Simulation summary

Crystal	Case	Method	Remark	Result
OH⁻-mediated Si–N bond breaking with N(CH3)4⁺ participation in the SiCN model compound Si(CH3)(OH)2-NHSiH3 in water	explicit solvation by 3 extra waters, 1 molar etchant in preassociated form, associative channel	r²SCAN-D4/SMD//B3LYP-D4	this method missed its lab check	ΔG_RC relative to isolated reactants (T = 25 °C) -11.2 kJ mol⁻¹; ΔG‡(TS1) vs. separated reactants (Si–O formation + H transfer, 25 °C) 46.3 kJ mol⁻¹; free energy ΔG of the reaction intermediate referenced to infinitely separated reactants (adduct, 25 °C) 24.6 kJ mol⁻¹; ΔG(TS2, Si–N cleavage + H transfer) vs. separated reactants at 25 °C 52.7 kJ mol⁻¹; relative free energy of the product complex (PC) at 25 °C, with the sum of the isolated reactants set to zero -48.0 kJ mol⁻¹
aqueous H2O2/F⁻ oxidation of the edge SiH(OH)-Si bond on an H-terminated Si10 cage representing Si(100)	microsolvated by 3 additional waters, 1 M etchant with its components preassociated, oxidation via a stepwise route	PBE0-D3(BJ)/SMD//B3LYP-D4	this method missed its lab check	ΔG_RC relative to isolated reactants (T = 25 °C) 4.4 kJ mol⁻¹; relative Gibbs free energy of TS1 (Si-O bond forming and 2 H transfers, 25 °C, separated reactants set to zero) 61.7 kJ mol⁻¹; free energy ΔG of the reaction intermediate referenced to infinitely separated reactants (adduct, 25 °C) 48.5 kJ mol⁻¹; ΔG(isolated reactants → TS2) at 25 °C (Si-O formation, Si-Si and O-O cleavage and 2 H transfers in TS2) 47.4 kJ mol⁻¹; relative free energy of the product complex (PC) at 25 °C, with the sum of the isolated reactants set to zero -467.8 kJ mol⁻¹
reaction of HCl with In(OH)2(H2O)–NHIn(OH)2(H2O) (model compound for InN) that cleaves the In–N linkage in aqueous solution	1 M pre-complexed etchant, +3 explicit H2O, new metal-ligand bond forms first	ωB97M-V/C-PCM//B3LYP-D4	this method missed its lab check; includes the metal's uptake of water; the metal may hold too few waters; forms with a further bridge, which can be much lower, were left out	ΔG_RC relative to isolated reactants (T = 25 °C) -117.1 kJ mol⁻¹; activation free energy from the separated reactants to the first transition state (In–Cl bond formation) at 25 °C -99.1 kJ mol⁻¹; ΔG(separated reactants → intermediate) at 25 °C, with the bond still intact and a new ligand other than water on the metal -142.9 kJ mol⁻¹; ΔG(TS2, In–N cleavage + H transfer) vs. separated reactants at 25 °C -79.9 kJ mol⁻¹; relative free energy of the product complex (PC) at 25 °C, with the sum of the isolated reactants set to zero -156.3 kJ mol⁻¹
silicon–silicon bond cleavage of SiH3–SiH3 by F⁻ in water, modelling silicon	no extra explicit waters, [etchant] = 1 mol/L, by an associative mechanism	ωB97M-V/SMD//B3LYP-D4	this method missed its lab check; with so few waters the separated reactants lie too high, so the etchant seems too reactive	ΔG_RC relative to isolated reactants (T = 25 °C) 12.6 kJ mol⁻¹; activation free energy from the separated reactants to the first transition state (Si–F bond formation) at 25 °C 18.6 kJ mol⁻¹; free energy ΔG of the reaction intermediate referenced to infinitely separated reactants (adduct, 25 °C) -27.2 kJ mol⁻¹; relative free energy of the product complex (PC) at 25 °C, with the sum of the isolated reactants set to zero 5.7 kJ mol⁻¹
Si–N bond cleavage by aqueous HF2⁻ in the silicon nitride cluster model Si(NH2)3-NH2	associative pathway, 4 additional explicit waters, etchant concentration 1 mol/L	LC-ωPBE-D3(BJ)/SMD//B3LYP-D4	this method missed its lab check	ΔG_RC relative to isolated reactants (T = 25 °C) 3.9 kJ mol⁻¹; activation free energy from the separated reactants to the first transition state (Si–F bond formation) at 25 °C 29.4 kJ mol⁻¹; free energy ΔG of the reaction intermediate referenced to infinitely separated reactants (adduct, 25 °C) -26.7 kJ mol⁻¹; free energy of the second transition state (Si–N bond breaking) relative to the isolated reactants at 25 °C 4.3 kJ mol⁻¹; relative free energy of the product complex (PC) at 25 °C, with the sum of the isolated reactants set to zero -74.2 kJ mol⁻¹
the aqueous cleavage of the Si-Si bond of SiH2F-SiH3 (a cluster model of silicon) by HF2⁻ with NH4⁺	3 further explicit waters, etchant at 1 mol/L, its parts already together, associative path	LC-ωPBE-D3(BJ)/SMD//B3LYP-D4	this method missed its lab check	ΔG_RC relative to isolated reactants (T = 25 °C) 19.7 kJ mol⁻¹; relative Gibbs free energy of TS1 (Si-F bond forming and 2 H transfers, 25 °C, separated reactants set to zero) 29.6 kJ mol⁻¹; free energy of intermediate 1 (adduct) at 25 °C with respect to the separated reactants 12.6 kJ mol⁻¹; Gibbs free energy ΔG at 25 °C of the second transition state, in which the Si–Si bond breaks, referenced to infinitely separated reactants 89.2 kJ mol⁻¹; Gibbs free energy of the second intermediate (bond cleaved, new group on the central atom) relative to the separated reactants at 25 °C 87.4 kJ mol⁻¹; ΔG‡(TS3) relative to separated reactants (Si–O formation + 3 H transfers, 25 °C) 85.9 kJ mol⁻¹
aqueous cleavage of the Ga-O bond of Ga(OH)2(H2O)-OSn(OH)3 (a cluster model of an oxide of In, Ga, Zn or Sn, such as IGZO or ITO) by H2O2 (keeping its O-O bond)	3 additional explicit H₂O, etchant at 1 mol L⁻¹, path starting with binding of the new group at the metal center	r²SCAN-D4/SMD//B3LYP-D4	this method missed its lab check; includes the metal's uptake of water; the metal may hold too few waters; forms with a further bridge, which can be much lower, were left out	ΔG_RC relative to isolated reactants (T = 25 °C) -80.4 kJ mol⁻¹; ΔG‡(TS1) vs. separated reactants (Ga–O formation + H transfer, 25 °C) -64.4 kJ mol⁻¹; free energy of the second transition state (Ga–O bond breaking) relative to the isolated reactants at 25 °C -38.9 kJ mol⁻¹; relative free energy of the product complex (PC) at 25 °C, with the sum of the isolated reactants set to zero -59.0 kJ mol⁻¹
Ti-O bond scission by aqueous HF2⁻ in Ti(OSiH3)2(OH)-OSiH3 (a model cluster for Ti silicate)	3 additional explicit H₂O, etchant at 1 mol L⁻¹, path starting with binding of the new group at the metal center	ωB97M-V/C-PCM//B3LYP-D4	this method missed its lab check; includes the metal's uptake of water; the metal may hold too few waters; forms with a further bridge, which can be much lower, were left out	ΔG_RC relative to isolated reactants (T = 25 °C) 14.4 kJ mol⁻¹; ΔG‡(TS1) vs. separated reactants (Ti–F formation + H transfer, 25 °C) 22.4 kJ mol⁻¹; free-energy difference at 25 °C (first intermediate, with the bond intact and a non-water entering group attached to the metal, minus separated reactants) -26.6 kJ mol⁻¹; Gibbs energy at 25 °C of the second transition state, where the titanium–fluorine bond forms, referenced to infinitely separated reactants 16.0 kJ mol⁻¹; ΔG(IM2) relative to isolated reactants (bond unbroken, new metal-bound group other than H₂O, T = 25 °C) -51.2 kJ mol⁻¹; Gibbs free energy of TS3 (H transfer) relative to the separated reactants at 25 °C -7.5 kJ mol⁻¹